We ran MACE-MPA-0 (machine-learned potential) on SnAg4Se5 (space group I4/m, no. 87) (remark: without LO-TO splitting) and found that its ω_max(Γ) is 140 cm^-1.
We ran MACE-MPA-0 (machine-learned potential) on Pt2TaSe3Te3 (space group Cm, no. 8) (remark: without LO-TO splitting) and found that its ω_max(Γ) is 239 cm^-1.
When CuAg2Au5 (space group I4/mmm, no. 139) is calculated with EAM (force field) (remark: without LO-TO splitting), the ω_max(Γ) is 165 cm^-1.
We ran MACE-MPA-0 (machine-learned potential) on ScYSb2 (space group P-3m1, no. 164) (remark: without LO-TO splitting) and found that its ω_max(Γ) is 216 cm^-1.
When Pt8Te (space group I4/mmm) is calculated with PET-OMat-S (machine-learned potential) (remark: without LO-TO splitting), the ω_max(Γ) is 148 cm^-1.
When PtTa4 (space group I4/m, no. 87) is calculated with EAM (force field) (remark: without LO-TO splitting), the ω_max(Γ) is 156 cm^-1.
We ran PET-MAD-S 1.6 (machine-learned potential) on La2Cu2GeSn (space group P-6m2) (remark: without LO-TO splitting) and found that its ω_max(Γ) is 204 cm^-1.
We ran PET-OMat-S (machine-learned potential) on PtIrTe6 (space group R-3, no. 148) (remark: without LO-TO splitting) and found that its ω_max(Γ) is 182 cm^-1.
We ran PBEsol on Zn2CdSeTe2 (space group I-4m2, no. 119) (remark: without LO-TO splitting) and found that its ω_max(Γ) is 193 cm^-1.
When Pd2ZrMg (space group P4/mmm, no. 123) is calculated with PBEsol (remark: without LO-TO splitting), the ω_max(Γ) is 271 cm^-1.
We ran PET-OMat-S (machine-learned potential) on Sc3La2 (space group R-3m, no. 166) (remark: without LO-TO splitting) and found that its ω_max(Γ) is 185 cm^-1.
When Mo2V6Nb (space group C2/m, no. 12) is calculated with PET-MAD-S 1.6 (machine-learned potential) (remark: without LO-TO splitting), the ω_max(Γ) is 266 cm^-1.
We ran PBEsol on Ti6Bi2N (space group P-3m1) (remark: without LO-TO splitting) and found that its ω_max(Γ) is 594 cm^-1.
We ran PET-OMAD-S (machine-learned potential) on Al6PdLa2 (space group P-3m1, no. 164) (remark: without LO-TO splitting) and found that its ω_max(Γ) is 339 cm^-1.
We ran PET-MAD-S 1.6 (machine-learned potential) on FrCuAs (space group C2/m) (remark: without LO-TO splitting) and found that its ω_max(Γ) is 296 cm^-1.
When Hf6Fe5Co (space group Immm) is calculated with r²SCAN (remark: without LO-TO splitting), the ω_max(Γ) is 238 cm^-1.
When NbTiCAs (space group P-3m1, no. 164) is calculated with PET-MAD-S 1.6 (machine-learned potential) (remark: without LO-TO splitting), the ω_max(Γ) is 557 cm^-1.
We ran PBEsol on AgPd8Fe2 (space group C2/m, no. 12) (remark: without LO-TO splitting) and found that its ω_max(Γ) is 221 cm^-1.
We ran PBEsol on BiGdO4 (space group P2_1/c, no. 14) (remark: without LO-TO splitting) and found that its ω_max(Γ) is 629 cm^-1.
When In4GaAs3Sb2 (space group R3m) is calculated with PBEsol (remark: without LO-TO splitting), the ω_max(Γ) is 216 cm^-1.
When TiSiC2 (space group R3m, no. 160) is calculated with PBEsol (remark: without LO-TO splitting), the ω_max(Γ) is 810 cm^-1.
When SnPd8Pt2 (space group C2/m, no. 12) is calculated with MACE-MPA-0 (machine-learned potential) (remark: without LO-TO splitting), the ω_max(Γ) is 185 cm^-1.
When AlNi4Fe (space group C2/m, no. 12) is calculated with EAM (force field) (remark: without LO-TO splitting), the ω_max(Γ) is 336 cm^-1.
We ran PET-OMat-S+D3(BJ) (machine-learned potential) on In3Al2P3Sb2 (space group R3m) (remark: without LO-TO splitting) and found that its ω_max(Γ) is 430 cm^-1.